Relaxed structures from a DFT study of Mo substituting for Co at the Σ5 (310)[001] symmetric tilt grain boundary in fluorite CoSi2

They can include metastable forms and reference structures, such as a clean host or a free molecule. Learned potentials proposed many of the starting structures, and made any amorphous part.

A periodic cell (57 Co, 1 Mo and 116 Si atoms), relaxed in r2SCAN with the first 30 atoms held:
174
Lattice="10.6311 0 0 0 8.4046 0 0 0 24.8159" pbc="T T T"
Co 2.725 0.786 0.029
Si 3.656 7.072 0.006
Co 8.019 0.847 0.064
Si 0.061 6.964 0.959
Si 1.296 2.67 1.147
Si 9.299 2.707 1.142
Si 6.72 2.503 1.173
Si 3.938 2.69 1.153
Co 5.468 6.508 1.215
Co 7.831 4.404 1.833
Si 4.041 0.046 1.969
Si 6.635 0.032 1.978
Si 9.235 0.237 1.963
Si 1.421 0.259 1.953
Co 2.629 4.325 1.968
Co 8.079 4.057 22.852
Si 1.355 8.123 22.975
Si 9.35 8.109 22.986
Si 1.401 2.174 23.518
Si 9.254 2.189 23.509
Co 5.449 6.568 23.541
Si 6.733 2.352 23.583
Si 3.936 2.537 23.591
Co 0.077 6.292 23.7
Co 10.608 3.738 24.37
Si 6.377 4.64 24.621
Co 4.04 4.792 24.641
Si 8.87 5.306 24.746
Si 1.798 5.151 24.792
Si 7.248 7.15 24.793
Co 5.314 1.778 2.723
Co 10.605 1.856 2.803
Si 1.358 5.997 2.819
Si 9.257 6.003 2.776
Si 3.973 5.974 2.873
Si 6.679 6.011 3.002
Si 9.24 3.538 3.612
Co 2.65 7.723 3.636
Si 1.332 3.518 3.658
Si 3.982 3.479 3.667
Si 6.613 3.49 3.653
Co 8.005 7.731 3.67
Co 10.596 5.204 4.449
Si 1.308 0.994 4.497
Si 3.988 0.994 4.494
Si 6.631 0.989 4.503
Si 9.309 1.011 4.513
Co 5.302 5.159 4.559
Co 2.647 2.666 5.342
Co 7.959 2.682 5.322
Si 1.308 6.883 5.331
Si 3.975 6.878 5.338
Si 6.633 6.891 5.362
Si 9.31 6.892 5.353
Si 1.316 4.375 6.144
Co 5.305 0.163 6.19
Co 10.619 0.163 6.196
Si 3.949 4.35 6.2
Si 6.661 4.362 6.209
Si 9.286 4.372 6.16
Si 1.315 1.84 7.024
Si 3.965 1.832 7.044
Si 9.281 1.848 7.038
Co 2.631 6.06 7.031
Co 7.978 6.078 7.025
Si 6.644 1.842 7.051
Co 0.006 3.544 7.844
Co 5.312 3.535 7.861
Si 1.283 7.728 7.886
Si 3.978 7.721 7.859
Si 6.626 7.726 7.885
Si 9.304 7.753 7.904
Co 2.606 0.973 8.746
Si 1.321 5.219 8.691
Si 3.964 5.193 8.683
Si 6.656 5.203 8.671
Si 9.307 5.233 8.662
Co 7.958 1 8.776
Si 1.321 2.708 9.538
Si 3.938 2.716 9.454
Si 9.287 2.7 9.506
Si 6.623 2.755 9.608
Co 5.301 6.85 9.597
Co 10.621 6.892 9.625
Si 3.979 0.143 10.338
Co 8.05 4.402 10.339
Si 6.58 0.148 10.376
Co 2.655 4.37 10.425
Si 1.271 0.271 10.486
Si 9.268 0.271 10.521
Co 5.173 1.884 11.145
Si 1.581 6.334 11.102
Si 9.009 6.34 11.11
Si 6.597 5.891 11.192
Si 3.984 6.074 11.19
Co 10.583 1.969 11.29
Mo 0.007 4.567 11.28
Co 6.551 3.647 12.247
Si 4.246 3.778 12.224
Si 1.764 3.099 12.34
Si 3.391 1.265 12.4
Si 6.96 1.376 12.428
Si 8.812 3.22 12.352
Co 7.785 7.655 12.465
Co 2.711 7.555 12.556
Si 10.564 1.358 13.372
Si 1.308 5.61 13.443
Si 9.368 5.638 13.445
Co 5.154 1.915 13.638
Si 6.681 5.714 13.574
Si 3.924 5.884 13.616
Co 2.8 3.975 14.235
Si 9.171 8.095 14.346
Co 7.994 4.059 14.357
Si 1.416 8.126 14.38
Si 4.009 8.367 14.411
Si 6.566 8.36 14.387
Co 0.017 6.48 15.122
Si 1.365 2.37 15.179
Si 9.267 2.385 15.209
Co 5.319 6.613 15.165
Si 6.655 2.419 15.293
Si 3.942 2.377 15.426
Co 7.97 0.667 16.043
Si 1.393 4.845 15.993
Si 9.284 4.866 16.045
Co 2.626 0.658 16.095
Si 4.011 4.905 16.066
Si 6.652 4.916 16.076
Co 0.027 3.189 16.837
Si 1.303 7.36 16.868
Si 4.002 7.41 16.926
Si 6.636 7.409 16.917
Si 9.326 7.382 16.853
Co 5.324 3.244 16.968
Si 9.306 1.522 17.722
Co 2.667 5.72 17.718
Co 7.979 5.74 17.743
Si 1.324 1.518 17.755
Si 3.993 1.518 17.785
Si 6.65 1.526 17.752
Si 1.336 4.032 18.547
Si 9.308 4.026 18.532
Co 0.004 8.233 18.548
Si 3.983 4.059 18.628
Si 6.657 4.075 18.617
Co 5.323 8.245 18.615
Co 2.652 2.356 19.434
Co 7.981 2.369 19.427
Si 1.347 6.563 19.418
Si 9.306 6.571 19.419
Si 3.98 6.566 19.459
Si 6.668 6.577 19.464
Si 1.344 0.651 20.238
Si 9.314 0.684 20.213
Co 10.618 4.862 20.214
Si 4.009 0.706 20.304
Si 6.641 0.708 20.284
Co 5.314 4.885 20.327
Si 1.278 3.15 21.067
Si 3.923 3.238 21.11
Si 6.698 3.237 21.114
Si 9.33 3.164 21.084
Co 2.669 7.432 21.171
Co 8.031 7.462 21.158
Si 1.316 5.739 21.847
Si 6.73 5.706 21.897
Si 9.334 5.721 21.912
Co 10.63 1.362 21.956
Co 5.316 1.623 22.036
Si 3.963 5.658 22.054
Co 2.457 4.039 22.776
Si 4.027 8.311 22.78
Si 6.66 8.316 22.751

A slab (57 Co, 1 Mo and 116 Si atoms, net moment 0.3 μB), relaxed in r2SCAN with the first 30 atoms held:
174
Lattice="10.6311 0 0 0 8.4046 0 0 0 37.41" pbc="T T F"
Co 8.067 4.074 16.045
Si 1.344 8.139 16.164
Si 9.346 8.125 16.172
Si 1.404 2.187 16.713
Si 9.239 2.201 16.705
Co 5.44 6.574 16.734
Si 6.723 2.365 16.77
Si 3.931 2.54 16.78
Co 0.066 6.302 16.896
Co 10.599 3.744 17.556
Si 6.369 4.648 17.812
Co 4.032 4.795 17.834
Si 8.862 5.316 17.937
Co 2.718 0.79 18.036
Si 1.79 5.16 17.973
Si 3.649 7.077 18.015
Si 7.239 7.159 17.986
Co 8.003 0.861 18.071
Si 0.05 6.97 18.975
Si 9.291 2.719 19.149
Si 6.713 2.516 19.182
Si 1.285 2.681 19.154
Si 3.923 2.696 19.159
Co 5.461 6.512 19.225
Co 7.825 4.416 19.842
Si 6.624 0.042 19.986
Si 4.031 0.055 19.976
Si 9.226 0.244 19.969
Si 1.411 0.268 19.961
Co 2.617 4.339 19.97
Si 10.6 1.503 6.477
Si 1.507 5.832 6.74
Co 5.29 1.533 6.82
Si 9.025 5.858 6.822
Si 4.051 5.622 6.905
Mo 10.601 3.932 7.303
Si 1.404 8.205 7.501
Si 9.189 8.227 7.51
Co 2.676 4.073 7.61
Co 7.826 4.157 7.639
Si 4.029 8.263 7.581
Si 6.635 8.343 7.65
Co 5.385 6.582 8.332
Si 1.456 2.332 8.437
Si 4.01 2.418 8.449
Si 6.575 2.416 8.449
Si 9.071 2.424 8.44
Co 10.616 6.589 8.361
Co 2.663 0.649 9.222
Co 7.99 0.706 9.28
Si 4.01 4.891 9.288
Si 6.598 4.913 9.334
Si 1.383 4.979 9.28
Si 9.198 4.986 9.276
Co 10.616 3.285 9.967
Si 1.309 7.427 10.072
Si 4.045 7.412 10.068
Si 6.645 7.432 10.104
Si 9.315 7.442 10.099
Co 5.289 3.222 10.178
Si 3.969 1.517 10.933
Si 1.316 1.568 10.899
Si 9.327 1.577 10.932
Co 2.683 5.779 10.931
Si 6.642 1.547 10.958
Co 7.956 5.771 10.978
Si 1.32 4.068 11.729
Si 9.306 4.061 11.734
Si 3.968 4.083 11.824
Si 6.635 4.083 11.814
Co 0.019 8.288 11.752
Co 5.314 8.26 11.781
Co 2.632 2.376 12.591
Co 7.987 2.397 12.613
Si 1.346 6.598 12.627
Si 9.312 6.615 12.625
Si 3.98 6.595 12.671
Si 6.651 6.606 12.675
Si 1.348 0.678 13.445
Si 9.31 0.707 13.42
Co 10.617 4.889 13.403
Si 4 0.728 13.476
Si 6.63 0.731 13.467
Co 5.303 4.907 13.521
Si 1.272 3.171 14.251
Si 3.915 3.248 14.287
Si 9.327 3.195 14.284
Si 6.689 3.255 14.305
Co 2.667 7.456 14.372
Co 8.02 7.487 14.351
Si 1.317 5.756 15.049
Si 6.727 5.724 15.09
Si 9.326 5.741 15.102
Co 10.624 1.393 15.153
Co 5.309 1.635 15.219
Si 3.949 5.672 15.249
Si 6.649 8.33 15.946
Co 2.458 4.045 15.959
Si 4.021 8.33 15.978
Co 5.304 1.788 20.725
Co 10.595 1.865 20.806
Si 1.343 6.003 20.833
Si 9.252 6.009 20.798
Si 3.961 5.981 20.882
Si 6.67 6.016 21.014
Si 9.231 3.545 21.623
Co 2.644 7.726 21.644
Si 1.319 3.53 21.661
Si 3.977 3.488 21.666
Si 6.602 3.497 21.661
Co 7.992 7.736 21.68
Si 1.304 1 22.492
Si 3.98 1 22.501
Si 6.618 0.994 22.506
Si 9.296 1.021 22.508
Co 10.588 5.2 22.471
Co 5.289 5.163 22.57
Co 2.639 2.678 23.327
Co 7.946 2.688 23.321
Si 1.316 6.868 23.342
Si 3.954 6.87 23.356
Si 6.624 6.887 23.373
Si 9.287 6.879 23.365
Co 5.293 0.156 24.189
Co 10.615 0.158 24.168
Si 3.953 4.334 24.219
Si 6.63 4.341 24.228
Si 1.292 4.358 24.183
Si 9.287 4.355 24.191
Si 1.302 1.846 24.993
Si 6.623 1.847 25.03
Si 9.28 1.848 25.017
Si 3.977 1.851 25.018
Co 7.943 6.038 25.037
Co 2.635 6.019 25.062
Si 1.346 7.758 25.819
Si 9.25 7.752 25.837
Co 5.298 3.53 25.914
Co 10.619 3.508 25.91
Si 3.959 7.731 25.865
Si 6.601 7.713 25.891
Co 2.635 1.04 26.684
Co 7.941 1.014 26.711
Si 6.64 5.21 26.735
Si 9.28 5.203 26.698
Si 1.334 5.17 26.765
Si 3.917 5.17 26.757
Co 0.004 6.918 27.419
Si 1.278 2.664 27.585
Si 3.991 2.668 27.559
Si 6.655 2.726 27.599
Si 9.297 2.666 27.585
Co 5.225 6.857 27.604
Si 1.274 0.18 28.322
Si 6.641 0.091 28.36
Si 9.256 0.143 28.399
Si 3.933 0.201 28.373
Co 8.035 4.432 28.416
Co 2.62 4.315 28.582
Si 9.462 6.097 29.131
Si 6.469 5.931 29.227
Si 1.261 6.088 29.202
Si 3.822 6.163 29.23
Co 5.355 1.758 29.283
Co 10.588 1.82 29.351
Si 4.256 3.588 29.957
Co 7.933 7.563 30.021
Co 2.536 7.819 30.01
Si 1.794 2.81 30.072
Si 8.942 3.177 30.081
Co 6.632 3.547 30.223
Si 7.185 1.236 30.546
Si 3.694 1.179 30.689
Si 8.052 5.358 30.926

A slab (58 Co and 116 Si atoms, net moment 1.3 μB), relaxed in r2SCAN with the first 30 atoms held:
174
Lattice="10.6311 0 0 0 8.4046 0 0 0 37.41" pbc="T T F"
Co 8.067 4.074 16.045
Si 1.344 8.139 16.164
Si 9.346 8.125 16.172
Si 1.404 2.187 16.713
Si 9.239 2.201 16.705
Co 5.44 6.574 16.734
Si 6.723 2.365 16.77
Si 3.931 2.54 16.78
Co 0.066 6.302 16.896
Co 10.599 3.744 17.556
Si 6.369 4.648 17.812
Co 4.032 4.795 17.834
Si 8.862 5.316 17.937
Co 2.718 0.79 18.036
Si 1.79 5.16 17.973
Si 3.649 7.077 18.015
Si 7.239 7.159 17.986
Co 8.003 0.861 18.071
Si 0.05 6.97 18.975
Si 9.291 2.719 19.149
Si 6.713 2.516 19.182
Si 1.285 2.681 19.154
Si 3.923 2.696 19.159
Co 5.461 6.512 19.225
Co 7.825 4.416 19.842
Si 6.624 0.042 19.986
Si 4.031 0.055 19.976
Si 9.226 0.244 19.969
Si 1.411 0.268 19.961
Co 2.617 4.339 19.97
Si 10.606 1.576 6.497
Co 5.286 1.511 6.822
Si 1.427 5.751 6.8
Si 9.104 5.769 6.791
Si 3.965 5.657 6.893
Co 10.616 3.934 7.476
Si 1.399 8.267 7.546
Si 9.178 8.267 7.527
Co 2.615 4.058 7.609
Co 7.957 4.054 7.595
Si 3.958 8.273 7.568
Si 6.657 8.327 7.639
Co 5.336 6.592 8.316
Co 10.607 6.599 8.294
Si 3.99 2.4 8.43
Si 6.61 2.385 8.428
Si 1.4 2.341 8.482
Si 9.188 2.387 8.486
Si 6.631 4.916 9.235
Co 2.654 0.663 9.283
Co 7.988 0.701 9.319
Si 3.997 4.889 9.266
Si 1.363 4.966 9.291
Si 9.229 4.963 9.264
Co 10.626 3.288 10.034
Co 5.305 3.237 10.128
Si 1.304 7.417 10.073
Si 4.04 7.413 10.057
Si 6.629 7.414 10.072
Si 9.319 7.432 10.091
Si 3.989 1.542 10.934
Si 1.314 1.567 10.932
Co 2.688 5.783 10.934
Co 7.954 5.771 10.949
Si 6.638 1.564 10.953
Si 9.326 1.571 10.953
Si 1.34 4.074 11.759
Si 3.982 4.08 11.801
Si 6.635 4.086 11.785
Si 9.29 4.069 11.755
Co 0.018 8.268 11.759
Co 5.319 8.261 11.77
Co 2.65 2.38 12.603
Co 7.978 2.4 12.623
Si 1.35 6.595 12.632
Si 9.302 6.603 12.62
Si 3.989 6.595 12.673
Si 6.652 6.6 12.661
Si 1.35 0.679 13.445
Si 9.31 0.706 13.422
Co 10.618 4.893 13.413
Si 4.006 0.726 13.474
Si 6.63 0.729 13.466
Co 5.309 4.9 13.509
Si 1.276 3.171 14.254
Si 9.327 3.195 14.285
Si 3.923 3.251 14.29
Si 6.687 3.256 14.303
Co 8.015 7.484 14.346
Co 2.672 7.459 14.372
Si 6.721 5.723 15.085
Si 9.322 5.745 15.105
Si 1.323 5.762 15.054
Co 10.624 1.394 15.154
Co 5.311 1.633 15.219
Si 3.958 5.672 15.24
Si 6.651 8.328 15.945
Co 2.461 4.047 15.96
Si 4.023 8.331 15.981
Co 5.304 1.788 20.725
Co 10.595 1.865 20.806
Si 1.343 6.003 20.833
Si 9.252 6.009 20.798
Si 3.962 5.981 20.882
Si 6.67 6.016 21.014
Si 9.231 3.545 21.623
Co 2.644 7.726 21.644
Si 1.318 3.53 21.661
Si 3.977 3.488 21.666
Si 6.602 3.497 21.661
Co 7.992 7.735 21.68
Si 1.304 1 22.492
Si 3.98 1 22.501
Si 6.617 0.994 22.505
Si 9.296 1.021 22.508
Co 10.588 5.2 22.471
Co 5.289 5.162 22.57
Co 2.639 2.678 23.327
Co 7.946 2.688 23.321
Si 1.316 6.868 23.342
Si 3.954 6.87 23.356
Si 6.624 6.887 23.373
Si 9.287 6.879 23.365
Co 5.293 0.156 24.189
Co 10.615 0.157 24.168
Si 3.953 4.334 24.22
Si 6.63 4.341 24.228
Si 1.292 4.358 24.183
Si 9.287 4.354 24.191
Si 1.302 1.846 24.993
Si 6.623 1.847 25.03
Si 9.28 1.847 25.017
Si 3.977 1.851 25.018
Co 7.943 6.038 25.037
Co 2.635 6.019 25.062
Si 1.346 7.758 25.819
Si 9.251 7.751 25.837
Co 5.298 3.53 25.914
Co 10.619 3.508 25.91
Si 3.959 7.731 25.865
Si 6.601 7.712 25.891
Co 2.635 1.04 26.684
Co 7.941 1.014 26.711
Si 6.64 5.21 26.735
Si 9.28 5.203 26.698
Si 1.335 5.169 26.766
Si 3.917 5.169 26.758
Co 0.004 6.918 27.419
Si 1.278 2.663 27.586
Si 3.992 2.667 27.559
Si 6.655 2.726 27.599
Si 9.297 2.665 27.586
Co 5.224 6.857 27.604
Si 1.274 0.18 28.321
Si 6.642 0.091 28.361
Si 9.257 0.142 28.398
Si 3.933 0.201 28.373
Co 8.035 4.433 28.416
Co 2.619 4.313 28.584
Si 9.463 6.096 29.131
Si 6.471 5.933 29.225
Si 1.261 6.088 29.202
Si 3.821 6.163 29.231
Co 5.357 1.758 29.283
Co 10.587 1.819 29.351
Si 4.257 3.587 29.958
Co 7.935 7.564 30.021
Co 2.535 7.821 30.01
Si 1.795 2.804 30.073
Si 8.944 3.18 30.081
Co 6.632 3.547 30.223
Si 7.187 1.237 30.546
Si 3.698 1.177 30.69
Si 8.051 5.358 30.926

A slab (57 Co, 1 Mo and 116 Si atoms, net moment 0.9 μB), relaxed in r2SCAN with the first 30 atoms held:
174
Lattice="10.6311 0 0 0 8.4046 0 0 0 37.41" pbc="T T F"
Co 8.067 4.074 16.045
Si 1.344 8.139 16.164
Si 9.346 8.125 16.172
Si 1.404 2.187 16.713
Si 9.239 2.201 16.705
Co 5.44 6.574 16.734
Si 6.723 2.365 16.77
Si 3.931 2.54 16.78
Co 0.066 6.302 16.896
Co 10.599 3.744 17.556
Si 6.369 4.648 17.812
Co 4.032 4.795 17.834
Si 8.862 5.316 17.937
Co 2.718 0.79 18.036
Si 1.79 5.16 17.973
Si 3.649 7.077 18.015
Si 7.239 7.159 17.986
Co 8.003 0.861 18.071
Si 0.05 6.97 18.975
Si 9.291 2.719 19.149
Si 6.713 2.516 19.182
Si 1.285 2.681 19.154
Si 3.923 2.696 19.159
Co 5.461 6.512 19.225
Co 7.825 4.416 19.842
Si 6.624 0.042 19.986
Si 4.031 0.055 19.976
Si 9.226 0.244 19.969
Si 1.411 0.268 19.961
Co 2.617 4.339 19.97
Si 10.629 1.542 6.445
Si 1.157 5.719 6.829
Si 9.324 5.83 6.823
Si 3.978 5.588 6.862
Si 3.718 7.957 7.409
Co 2.514 4.122 7.534
Si 6.985 7.847 7.549
Co 8.017 4.185 7.595
Si 1.326 8.251 7.588
Si 9.313 8.263 7.588
Si 3.809 2.534 8.332
Si 6.802 2.524 8.333
Si 1.274 2.379 8.424
Si 9.306 2.45 8.405
Co 5.373 6.451 8.358
Co 0 6.675 8.514
Mo 5.313 0.729 8.804
Co 2.636 0.668 9.263
Co 8.012 0.7 9.279
Si 1.298 4.933 9.273
Si 3.95 4.856 9.255
Si 6.673 4.869 9.285
Si 9.308 4.956 9.272
Si 3.961 7.318 10.042
Co 5.302 3.192 10.094
Co 10.619 3.245 10.094
Si 6.725 7.344 10.084
Si 1.323 7.446 10.158
Si 9.317 7.454 10.181
Si 1.313 1.549 10.925
Si 3.913 1.587 10.946
Si 9.324 1.553 10.948
Co 2.671 5.742 10.946
Si 6.718 1.605 10.955
Co 7.974 5.734 10.984
Co 5.32 8.299 11.636
Si 1.331 4.061 11.776
Si 3.994 4.067 11.782
Si 6.619 4.069 11.777
Si 9.299 4.052 11.777
Co 0.018 8.284 11.839
Co 2.653 2.383 12.623
Co 7.975 2.399 12.642
Si 1.353 6.589 12.65
Si 3.998 6.613 12.643
Si 6.641 6.615 12.648
Si 9.307 6.601 12.65
Si 4.021 0.718 13.447
Si 6.616 0.724 13.441
Co 10.621 4.896 13.441
Si 1.369 0.689 13.476
Si 9.291 0.714 13.458
Co 5.304 4.915 13.486
Si 1.275 3.173 14.264
Si 9.329 3.195 14.295
Si 3.93 3.263 14.293
Si 6.68 3.266 14.307
Co 7.985 7.487 14.343
Co 2.7 7.463 14.365
Si 6.711 5.717 15.084
Si 1.34 5.773 15.064
Si 9.308 5.755 15.112
Co 10.628 1.394 15.167
Co 5.31 1.634 15.205
Si 3.966 5.668 15.241
Co 2.465 4.048 15.963
Si 4.027 8.337 15.987
Si 6.645 8.334 15.95
Co 5.304 1.788 20.724
Co 10.595 1.866 20.808
Si 1.343 6.004 20.832
Si 9.252 6.01 20.798
Si 3.96 5.982 20.881
Si 6.673 6.018 21.014
Si 9.229 3.545 21.624
Co 2.646 7.728 21.644
Si 1.321 3.53 21.663
Si 3.979 3.489 21.665
Si 6.601 3.498 21.659
Co 7.99 7.737 21.681
Si 1.309 1.005 22.491
Si 3.985 0.998 22.503
Si 6.614 0.993 22.51
Si 9.291 1.024 22.508
Co 10.588 5.203 22.468
Co 5.29 5.163 22.565
Co 2.651 2.677 23.328
Co 7.937 2.69 23.323
Si 1.319 6.87 23.339
Si 3.961 6.874 23.354
Si 6.624 6.886 23.379
Si 9.28 6.878 23.368
Co 5.294 0.155 24.201
Co 10.617 0.159 24.16
Si 3.959 4.335 24.221
Si 6.621 4.341 24.232
Si 1.303 4.363 24.171
Si 9.282 4.357 24.18
Si 1.31 1.843 24.99
Si 9.273 1.843 25.011
Si 3.982 1.857 25.027
Si 6.615 1.854 25.036
Co 7.934 6.032 25.048
Co 2.648 6.025 25.055
Si 1.358 7.763 25.808
Si 9.239 7.757 25.817
Co 5.295 3.548 25.937
Co 10.623 3.508 25.879
Si 3.974 7.72 25.892
Si 6.587 7.699 25.916
Co 2.644 1.032 26.689
Co 7.925 0.999 26.708
Si 1.308 5.205 26.722
Si 9.295 5.204 26.677
Si 3.903 5.183 26.776
Si 6.67 5.194 26.771
Co 10.626 6.972 27.404
Si 9.303 2.639 27.535
Si 1.286 2.66 27.563
Si 3.955 2.695 27.564
Si 6.65 2.716 27.612
Co 5.243 6.834 27.667
Si 1.266 0.211 28.345
Si 6.637 0.119 28.397
Si 3.933 0.202 28.386
Si 9.239 0.172 28.419
Co 8.12 4.363 28.449
Co 2.524 4.35 28.565
Si 9.394 6.151 29.03
Si 1.229 6.142 29.167
Co 5.305 1.802 29.271
Co 10.579 1.845 29.3
Si 6.542 5.895 29.252
Si 3.791 6.161 29.254
Si 4.199 3.629 29.945
Co 10.581 4.327 30.05
Co 2.517 7.827 30.049
Si 8.759 2.902 30.14
Co 7.923 7.539 30.075
Si 1.772 2.872 30.151
Co 6.561 3.64 30.224
Si 6.991 1.157 30.644
Si 3.636 1.241 30.692
Si 8.254 5.232 30.915

A slab (57 Co, 1 Mo and 116 Si atoms, net moment 2 μB), relaxed in r2SCAN with the first 30 atoms held:
174
Lattice="10.6311 0 0 0 8.4046 0 0 0 37.41" pbc="T T F"
Co 8.067 4.074 16.045
Si 1.344 8.139 16.164
Si 9.346 8.125 16.172
Si 1.404 2.187 16.713
Si 9.239 2.201 16.705
Co 5.44 6.574 16.734
Si 6.723 2.365 16.77
Si 3.931 2.54 16.78
Co 0.066 6.302 16.896
Co 10.599 3.744 17.556
Si 6.369 4.648 17.812
Co 4.032 4.795 17.834
Si 8.862 5.316 17.937
Co 2.718 0.79 18.036
Si 1.79 5.16 17.973
Si 3.649 7.077 18.015
Si 7.239 7.159 17.986
Co 8.003 0.861 18.071
Si 0.05 6.97 18.975
Si 9.291 2.719 19.149
Si 6.713 2.516 19.182
Si 1.285 2.681 19.154
Si 3.923 2.696 19.159
Co 5.461 6.512 19.225
Co 7.825 4.416 19.842
Si 6.624 0.042 19.986
Si 4.031 0.055 19.976
Si 9.226 0.244 19.969
Si 1.411 0.268 19.961
Co 2.617 4.339 19.97
Si 9.648 6.055 6.334
Si 10.594 1.542 6.491
Si 1.482 5.937 6.707
Co 5.329 1.531 6.816
Si 4.028 5.632 6.9
Mo 10.533 4.005 7.366
Si 9.207 8.229 7.534
Si 1.393 8.268 7.548
Co 2.587 4.117 7.598
Si 4.013 8.299 7.611
Si 6.668 8.296 7.636
Co 5.342 6.597 8.344
Si 3.982 2.44 8.399
Si 6.612 2.387 8.449
Co 10.627 6.633 8.408
Si 1.428 2.345 8.468
Si 9.193 2.329 8.479
Si 6.596 4.919 9.229
Co 2.666 0.682 9.259
Co 7.978 0.732 9.312
Si 3.978 4.903 9.274
Si 1.356 4.989 9.313
Si 9.275 4.979 9.268
Co 0.001 3.256 10.025
Co 5.31 3.239 10.111
Si 1.323 7.444 10.105
Si 4.029 7.425 10.084
Si 6.631 7.446 10.091
Si 9.311 7.456 10.112
Si 3.989 1.546 10.935
Si 1.321 1.557 10.936
Co 7.948 5.742 10.89
Co 2.685 5.773 10.946
Si 6.625 1.557 10.97
Si 9.335 1.566 10.97
Si 9.299 4.061 11.744
Si 1.329 4.07 11.754
Si 3.988 4.074 11.799
Si 6.63 4.084 11.788
Co 0.014 8.278 11.785
Co 5.315 8.265 11.789
Co 2.652 2.382 12.601
Co 7.975 2.4 12.624
Si 1.349 6.599 12.641
Si 6.658 6.594 12.638
Si 9.292 6.593 12.6
Si 3.984 6.598 12.678
Si 9.299 0.708 13.435
Co 10.609 4.893 13.409
Si 1.359 0.683 13.456
Si 4.005 0.725 13.482
Si 6.629 0.729 13.472
Co 5.311 4.902 13.504
Si 1.276 3.176 14.255
Si 9.326 3.195 14.286
Si 3.925 3.253 14.291
Si 6.684 3.255 14.305
Co 8.012 7.472 14.332
Co 2.671 7.456 14.38
Si 1.316 5.755 15.049
Si 6.72 5.72 15.083
Si 9.322 5.743 15.105
Co 10.624 1.396 15.155
Co 5.31 1.635 15.223
Si 3.959 5.671 15.239
Si 6.651 8.324 15.94
Co 2.463 4.048 15.962
Si 4.025 8.33 15.981
Co 5.305 1.787 20.725
Co 10.596 1.866 20.807
Si 1.344 6.004 20.832
Si 9.252 6.011 20.798
Si 3.96 5.982 20.881
Si 6.673 6.019 21.014
Si 9.229 3.546 21.624
Co 2.646 7.728 21.644
Si 1.321 3.53 21.664
Si 3.979 3.489 21.664
Si 6.601 3.497 21.659
Co 7.99 7.738 21.681
Si 1.31 1.005 22.491
Si 3.985 0.997 22.503
Si 6.614 0.993 22.511
Si 9.291 1.024 22.508
Co 10.588 5.203 22.469
Co 5.291 5.163 22.565
Co 2.651 2.677 23.328
Co 7.938 2.69 23.322
Si 1.319 6.87 23.339
Si 3.961 6.874 23.354
Si 6.624 6.886 23.379
Si 9.281 6.878 23.367
Co 5.294 0.155 24.202
Co 10.617 0.16 24.159
Si 3.96 4.335 24.22
Si 6.622 4.341 24.232
Si 1.304 4.363 24.171
Si 9.282 4.357 24.179
Si 1.31 1.843 24.989
Si 9.273 1.843 25.01
Si 3.982 1.857 25.027
Si 6.615 1.854 25.036
Co 7.934 6.032 25.048
Co 2.648 6.025 25.054
Si 1.358 7.763 25.808
Si 9.239 7.757 25.817
Co 5.295 3.548 25.936
Co 10.623 3.508 25.879
Si 3.974 7.72 25.892
Si 6.587 7.699 25.916
Co 2.644 1.032 26.689
Co 7.926 0.999 26.708
Si 1.308 5.205 26.722
Si 9.296 5.205 26.677
Si 3.903 5.183 26.776
Si 6.671 5.194 26.771
Co 10.626 6.972 27.404
Si 9.304 2.638 27.535
Si 1.286 2.66 27.563
Si 3.955 2.695 27.564
Si 6.651 2.716 27.612
Co 5.243 6.834 27.667
Si 1.266 0.211 28.345
Si 6.637 0.119 28.397
Si 3.932 0.202 28.386
Si 9.239 0.173 28.419
Co 8.121 4.363 28.448
Co 2.524 4.35 28.565
Si 9.394 6.152 29.03
Si 1.23 6.143 29.167
Co 5.305 1.801 29.27
Co 10.579 1.846 29.299
Si 6.543 5.894 29.251
Si 3.791 6.162 29.255
Si 4.199 3.628 29.944
Co 10.581 4.328 30.049
Co 2.517 7.827 30.05
Si 8.759 2.903 30.14
Co 7.922 7.54 30.076
Si 1.772 2.872 30.152
Co 6.561 3.639 30.223
Si 6.992 1.158 30.643
Si 3.637 1.241 30.692
Si 8.254 5.232 30.915
